First-principles data

Formula  Symmetry  Method  Remark  Calculated energy band gap [eV]  experiment
Li3Tb2HoSe6  C2/m  HSE06 hybrid DFT  4f levels left out  2.3  -
Cs2ReI2Cl4  I4/mmm  HSE06 hybrid DFT  -  2.8  -
LiH2As3O9  P21/c  HSE06 hybrid DFT  -  5.2  -
Rb3Ni2PaO6  C2/m  HSE06 hybrid DFT  -  4.7  -
tetragonal calcium titanate  I4/mcm  GW (G₀W₀@r2SCAN)  -  4.1  CaTiO3 (Pnma): band gap = 3.5 eV (powder)
Hf4W2Al3C3  C2/c  r2SCAN meta-GGA  -  0.0  -
TiPN3  Amm2  HSE06 hybrid DFT  -  1.7  -
CBTSe  I222  r2SCAN+rVV10  -  0.6  BaCu2SnSe4 (orthorhombic, Ama2): band gap = 1.72 eV